According to DFT (r2SCAN), KLiO2 (C2/m) has a theoretical band gap of 3.06 eV.
At the r2SCAN+rVV10 level, Si2Bi2Se (Cm) shows a theoretical band gap of 0.00 eV.
According to GW (G₀W₀@r2SCAN), Na4MgIn2TiSe2S6 (C2/m) has a theoretical band gap of 2.05 eV.
According to DFT (r2SCAN), YAl4N5 (Cmmm) has a theoretical band gap of 1.14 eV.
At the DD-r2SCANH with spin-orbit coupling level, barium carbonate (P-62m) shows a theoretical band gap of 7.10 eV.
At the DFT (r2SCAN) level, Bi2Ge2O7 (Ima2) (no spin) shows a theoretical band gap of 3.15 eV.
At the hybrid DFT (HSE06) level, CaY2S4 (P2/m) shows a theoretical band gap of 2.38 eV.
At the r2SCAN+rVV10 level, Al2HfSe5 (P-3m1) shows a theoretical band gap of 0.00 eV.
According to DFT (r2SCAN), IrCu2Ag (P-3) has a theoretical band gap of 0.00 eV.
According to DFT (r2SCAN), Cs6LiTl5Sn7 (Cm) has a theoretical band gap of 1.02 eV.
At the HSE06+D3 level, Tl2SeS (P4/mbm) shows a theoretical band gap of 0.73 eV.
At the DFT (r2SCAN) level, Au2ScRuO6 (P-1) shows a theoretical band gap of 0.00 eV.